DFT results

spinel MgEr2Se4, magnesium-on-erbium antisite defect
functional: r2SCAN+rVV10 with HSE06 band edges
remark: further charges may be stable
zero phonon line (electron capture at charge 0): 1.82 eV
relaxation energy (electron capture at charge 0): 0.57 eV
mean phonon energy (electron capture at charge 0): 20 meV
lower bound on the Huang Rhys factor (electron capture at charge 0): 28.9
classical barrier to nonradiative capture (electron capture at charge 0): 0.68 eV
emission peak if radiative (electron capture at charge 0): 1.25 eV

scheelite LuNbO4 (I41/a), interstitial Lu
functional: r2SCAN with HSE06 band edges
zero phonon line (hole capture at charge +2): 3.45 eV
relaxation energy (hole capture at charge +2): 0.97 eV
mean phonon energy (hole capture at charge +2): 65 meV
lower bound on the Huang Rhys factor (hole capture at charge +2): 14.8
classical barrier to nonradiative capture (hole capture at charge +2): 1.59 eV
emission peak if radiative (hole capture at charge +2): 2.48 eV